Sr2OTe [P4/nmm]
functional: PET-OMAD-S (machine-learned potential)
K0: 45 GPa

IrRu [Pmma]
functional: r2SCAN
K0: 362 GPa